We ran r2SCAN meta-GGA on YPt2Ge2 (space group P4/nmm) and found that its calculated bandgap energy is 0.00 eV.